crystal, symmetry, functional, magnetic moment [μB per atom]
Ta₃V₃C, I4₁/amd, DFT (r2SCAN), 0.00